Task: estimate the DFT (r2SCAN) result for Mo_Al substitutional defect at the coincidence-site interface of Al3Sc(111) and N-terminated WC-structured TaN(0001) (most energetically favourable site, 1 impurity atom per 0.87 nm², cell matching 1:4, misorientation 0°, strain on TaN -1.6%/-1.6%) (remark: an idealized interface, with no sites tried inside the TaN; a lower, rearranged form isn't counted).
Answer: d_min(Mo-Al) at the Mo solute 2.77 Å, d_min(Mo-Sc) at the Mo solute 2.81 Å, Bader partial charge of the Mo impurity atom -1.38 e and Voronoi volume of the Mo solute 16.2 Å³

Task: estimate the DFT (r2SCAN) result for Mo on the Al sublattice at the Σ3 (112)[1-10] symmetric tilt GB of Cu3Au-structured Al3Sc (most stable site, solute coverage of 1 atom per 1.64 nm²).
Answer: d_min(Mo-Al) at the Mo solute 2.61 Å, d_min(Mo-Sc) at the Mo solute 3.04 Å, Bader partial charge of the Mo impurity atom -1.75 e, Hirshfeld magnetic moment of the molybdenum solute 0.00 Bohr magnetons and Voronoi volume of the Mo solute 18.3 Å³